Calculated properties

With DFT-PBEsol, we obtain for Cs2SeI4 in I4/mmm (remark: without LO-TO splitting) a highest zone-center phonon of 152 cm⁻¹.